Ga-Zn-O in the amorphous phase (Ga:Zn at. ratio 2:1), Ga atom (bonded to 4 O at 1.82 to 1.90 Å), non-defective cell, melt-quench realization 6 by DFT (r2SCAN) (remark: such values missed their lab check; a learned potential made the glass) => gallium-71 quadrupolar coupling C_Q -16.0 MHz, EFG tensor asymmetry 0.58
In-Ga-O in the amorphous phase (In:Ga at. ratio 1:5), Ga atom (bonded to 4 O; to 5 O without the defect; 3.48 Å from the defect) at an O vacancy (charge +2; the missing O was bonded to 1 In and 2 Ga; nearest metals Ga at 2.1 Å, Ga at 2.3 Å, In at 2.4 Å, Ga at 3.1 Å and Ga at 3.2 Å) by HSE06 on r2SCAN geometries (remark: such values missed their lab check; a learned potential made the glass; includes a lasting rearrangement of the glass) => gallium-71 quadrupolar coupling C_Q 34.6 MHz